First-principles data

formula; space group; method; result
Rh2MnAl intermetallic; P4/mmm; r2SCAN with spin–orbit coupling; "Mn orbital moment for magnetization along [1 −1 0] 0.017 Bohr magnetons; Mn orbital magnetic moment (spin quantization axis along c) 0.016 Bohr magnetons"
hafnium iron arsenide HfFeAs; P4/nmm; r2SCAN with spin–orbit coupling; "Hf orbital magnetic moment (spin quantization axis along c) -0.012 Bohr magnetons; orbital magnetic moment of hafnium with spins along the a axis -0.009 Bohr magnetons; orbital magnetic moment of arsenic with spins along the a axis -0.001 Bohr magnetons"
La2CrPdAs2O2; P-4m2; r2SCAN with spin–orbit coupling; "As orbital magnetic moment (spin quantization axis along c) 0.001 Bohr magnetons; orbital magnetic moment of chromium with spins along the a axis -0.003 Bohr magnetons; orbital magnetic moment of arsenic with spins along the a axis 0.004 Bohr magnetons"
SrCoP; P4/nmm; r2SCAN with spin–orbit coupling; "Co orbital magnetic moment (spin quantization axis along c) 0.010 Bohr magnetons; orbital magnetic moment of cobalt with spins along the a axis 0.007 Bohr magnetons"
Ti2CrRh5; Pbam; r2SCAN with spin–orbit coupling; "Cr orbital magnetic moment (spin quantization axis along c) 0.008 Bohr magnetons; orbital magnetic moment of chromium with spins along the a axis 0.019 Bohr magnetons"
Nb6MnCu intermetallic; I4/mmm; r2SCAN with spin–orbit coupling; "Mn orbital magnetic moment (spin quantization axis along c) 0.006 Bohr magnetons; Mn orbital moment for magnetization along [1 −1 0] -0.008 Bohr magnetons"
VMn2Rh3; Pmmm; r2SCAN with spin–orbit coupling; "Mn orbital magnetic moment (spin quantization axis along c) 0.015 Bohr magnetons; Mn orbital magnetic moment (spin quantization axis along b) 0.014 Bohr magnetons"
Ni15PdAl4 intermetallic; P4/mmm; r2SCAN with spin–orbit coupling; Pd orbital magnetic moment (spin quantization axis along c) 0.029 Bohr magnetons
FeNi3Pt4; I4/mmm; r2SCAN with spin–orbit coupling; "Fe orbital magnetic moment (spin quantization axis along c) 0.077 Bohr magnetons; Pt orbital magnetic moment (spin quantization axis along c) 0.085 Bohr magnetons; Fe orbital moment for magnetization along [110] 0.076 Bohr magnetons; Pt orbital moment for magnetization along [110] 0.104 Bohr magnetons"
FePd9Al2; P4/mmm; r2SCAN with spin–orbit coupling; "Fe orbital magnetic moment (spin quantization axis along c) 0.057 Bohr magnetons; orbital magnetic moment of iron with spins along the a axis 0.057 Bohr magnetons"
CsMnCl3·2H2O; Pcca; r2SCAN with spin–orbit coupling; "Mn orbital magnetic moment (spin quantization axis along b) 0.004 Bohr magnetons; Mn orbital magnetic moment (spin quantization axis along c) 0.004 Bohr magnetons"
TaCrPt2 intermetallic; P4/mmm; r2SCAN with spin–orbit coupling; "Pt orbital magnetic moment (spin quantization axis along c) 0.011 Bohr magnetons; orbital magnetic moment of tantalum with spins along the a axis -0.068 Bohr magnetons; orbital magnetic moment of chromium with spins along the a axis 0.010 Bohr magnetons"
ScMn2Al4 intermetallic; I4/mmm; r2SCAN with spin–orbit coupling; "Mn orbital moment for magnetization along [1 −1 0] 0.017 Bohr magnetons; Mn orbital moment for magnetization along [110] 0.015 Bohr magnetons"
FeRhPdPt intermetallic; I-4m2; r2SCAN with spin–orbit coupling; "Fe orbital magnetic moment (spin quantization axis along c) 0.067 Bohr magnetons; Rh orbital magnetic moment (spin quantization axis along c) 0.076 Bohr magnetons; Pd orbital magnetic moment (spin quantization axis along c) 0.004 Bohr magnetons; Pt orbital magnetic moment (spin quantization axis along c) 0.135 Bohr magnetons; orbital magnetic moment of iron with spins along the a axis 0.081 Bohr magnetons; orbital magnetic moment of rhodium with spins along the a axis 0.066 Bohr magnetons"
ordered VSe0.5S1.5; C2/m; r2SCAN with spin–orbit coupling; "Se orbital magnetic moment (spin quantization axis along b) 0.011 Bohr magnetons; orbital moment per Se atom for M ∥ [−0.27 0 1] 0.009 Bohr magnetons"
FePt2 intermetallic; C2/m; r2SCAN with spin–orbit coupling; "orbital moment per Fe atom for M ∥ [0.72 0 1] 0.083 Bohr magnetons; orbital moment per Fe atom for M ∥ [−0.64 0 1] 0.065 Bohr magnetons"